{"compound": "4H-silicon carbide", "system": "Sb atom occupying a Si lattice site (SbSi), 4H polytype, Si(h) site, q = +1, no phonon-carrier scattering, directionally averaged", "method": "HSE06 (partly with r2SCAN force constants) + T-matrix and Boltzmann transport", "remark": "the same calculation in r2SCAN missed its lab check on dopants that give free carriers; the defect's scattering is probably a little low; rough, as it's largely extrapolated to long waves; from a small supercell, whose images affect the defect strongly", "phonon thermal conductivity at 300 K and a defect density of 1 × 10²¹ cm⁻³ [W/mK]": 60.8}